ordered In0.5Ga0.5S [Pmn2_1, orthorhombic] by GGA-PBEsol -> directionally averaged hole effective mass (harmonic mean) 0.482 m₀
Au2CuPdIn3Sn [Pmm2], 1 + 1 superlattice by GGA-PBEsol -> calculated band gap E_g 0.00 eV
P-Ti3AlC by r²SCAN (remark: doubtful: it includes the strain energy of another functional's geometry) -> formation energy per atom -0.69 eV per atom
lead selenide, nanosheet, 2L, θ = 180°, Pb atop Pb by rev-vdW-DF2 -> calculated band gap E_g 0.29 eV